First-principles data

| compound | case | method | d$_{min}$(C-Mo) [angstrom] | Bader partial charge on the C solute [e] | V$_{Vor}$ of solute C [Å^3] |
|---|---|---|---|---|---|
| interstitial C solute at the Σ33 ($\bar{2}$ $\bar{1}$3 5)/($\bar{3}$ $\bar{3}$ 2) asymmetric grain boundary of bcc Mo, θ = 33.6° | site ranked 3 of 76 from the most stable by a learned potential, 0.72 solute atoms per nm² | r2SCAN meta-GGA | 2.06 | -1.55 | 10.0 |